crystal	symmetry	method	calculated band gap [eV]
Ag2GaBO4	I-4	r²SCAN	0.91
Cu6NbS8Ta	P-4m2	HSE	2.73
Ba3Rh(CN)3	P63/m	HSE	0.97
Hf4MgO9	C2/m	HSE	5.28
CuAuS	Pbcm	HSE	1.96
AgCdInSe3	C2221	an optimally tuned hybrid with spin-orbit coupling	1.29
Ba3N3Os	P63/m	HSE	0.49
CaF6Mg2	C2/m	DD-r2SCANH	13.46